{"compound": "MgCrF5", "space_group": "C2/c", "method": "r²SCAN+U", "V/N [A^3/atom]": 11.9}
{"compound": "Ba2MgCu3As4", "space_group": "P-4m2", "method": "DFT (r2SCAN)", "remark": "metallic, and in good metals electrons carry most of the heat", "K/G": 1.75, "v_l [km/s]": 4.35, "transverse sound velocity [km/s]": 2.47, "v_m [km/s]": 2.75, "Θ_D [K]": 297, "minimum lattice contribution to the thermal conductivity [W m-1 K-1]": 0.68}